Computed values

When ordered In0.5Ga0.5N [Pmc2_1, No. 26] is calculated with PBEsol, the ΔHf is -0.26 eV/atom.
We ran LDA on CsHgBrICl [P21/m] (remark: doubtful: it includes the strain energy of another functional's geometry) and found that its ΔHf is -1.25 eV/atom.
We ran r2SCAN on the (110) surface plane of Al3CoIrRh [P4mm, No. 99] (8.3 Å thick layer) and found that its ⟨dNN⟩ is 2.493 Å, its slab thickness between the outermost nuclei is 6.438 Å and its minimum nearest-neighbour distance is 2.412 Å.
When CO8Si3 [C2, No. 5] is calculated with HSE06, the volume per atom is 14.1 Å³/atom.
When tantalum(IV) sulfide [Cmcm, No. 63] is calculated with r²SCAN+D3(BJ), the D(E) averaged from about 0.4 eV below to about 0.4 eV above EF is 0.611 states/eV per atom.
When F substituting for O (4-fold site) in RbScSe2O6 [P63mc] (1 in 24) is calculated with PBEsol, the calculated E_LUMO − E_HOMO is 0.469 eV.
We ran HSE06 on Hf incorporated on the Zr sublattice (site 4 of 4) in Te6Zr5 [P-3m1, No. 164] (1 in every 15 substituted) and found that its ΔE_sub is 0.47 eV.
When AgBr5ClCs2Pb [I4mm, No. 107] is calculated with r2SCAN, the ΔHf is -1.43 eV/atom.
When Sn incorporated on the Fe sublattice in full-Heusler Fe2MnSi (1 in every 16 substituted) is calculated with r2SCAN, the D(E) averaged from about 0.4 eV below to about 0.4 eV above EF is 0.831 states/eV per atom, the spin polarization ratio near the Fermi energy is 2.02 %, the net μ_spin per cell is 40.76 μ_B and the largest on-site spin moment is 2.482 μ_B.
We ran TM on Br4I2K2Ta [I4/mmm, No. 139] and found that its ΔHf is -1.33 eV/atom.
When the (110) surface plane of RhRuVZn [F-43m, No. 216] (4.2 Å thick layer) is calculated with HSE06 (remark: doubtful), the D(E) averaged from about 0.2 eV below to about 0.2 eV above EF is 0.444 states/eV per atom.
We ran PBEsol+D3(BJ) on the (110) surface plane of Ga2SSi [I-42d, No. 122] (11.7 Å thick layer) and found that its conduction band minimum below the vacuum level is 4.17 eV.
We ran PBEsol on the (100) surface plane of copper germanium sulfide [Imm2, No. 44] (9.4 Å thick layer) and found that its conduction band minimum below the vacuum level is 4.92 eV.
We ran PBEsol on the (101) surface plane of praseodymium oxytelluride [I4/mmm, No. 139] (3.8 Å thick layer) and found that its net magnetization is 0.80 Bohr magnetons per atom.
We ran r2SCAN on Cd incorporated on the Ga sublattice in Ga2O7Ti2 [P2_1/c, No. 14] (1 in every 8 substituted) and found that its ΔE_sub is 3.64 eV.
When Ca2LaAl9 [C2/m] is calculated with r²SCAN+D4, the D(E) averaged from about 0.4 eV below to about 0.4 eV above EF is 0.415 states/eV per atom.
We ran SOGGA on a neutral O vacancy (site 3 of 4) in F2MgMnO8P2V [P-1, No. 2] (30-atom simulation cell) and found that its net μ_spin per cell is 12 μ_B and its largest on-site spin moment is 4.159 μ_B.
We ran GAM on the (110) surface plane of LiNa3O5W [P-1, No. 2] (8.7 Å thick layer) and found that its calculated Eg is 3.45 eV.
We ran PET-OMat-S (machine-learned potential) on the (001) surface of CaIr4Si2 [P42/mnm] (7.6 Å film) and found that its surface energy σ is 1.92 J m-2.
We ran LDA on W4Pt5Cu [P4/mmm] and found that its D(E) averaged from about 0.2 eV below to about 0.2 eV above EF is 0.634 states/eV per atom.
In the lab, MoP (P-6m2) shows a density of 7.5 g/cm³. When molybdenum phosphide [Pnma, No. 62] is calculated with r2SCAN, the D_calc is 7.255 g/cm3, the ⟨dNN⟩ is 2.455 Å, the lattice constant a is 5.725 Å, the b-axis lattice constant is 3.251 Å, the c lattice constant is 6.243 Å and the average distance from P to its 8 nearest neighbors is 2.578 Å.
When ordered Zr0.25Ti0.75Fe [P4/mmm, No. 123] is calculated with r²SCAN+rVV10 (remark: doubtful), the D(E) averaged from about 0.4 eV below to about 0.4 eV above EF is 0.390 states/eV per atom.
When a neutral O vacancy (site 1 of 2) in YGe2TaO8 [I-4] (24-atom cell) is calculated with HSE06, the calculated largest eigenvalue gap in the neighborhood of the Fermi level is 3.316 eV and the calculated E_LUMO − E_HOMO is 3.316 eV.
We ran SevenNet-0 (machine-learned potential) on the (110) surface plane of CuGeSr [I4_1md, No. 109] (6.1 Å thick layer) and found that its surface energy σ is 0.68 J m-2.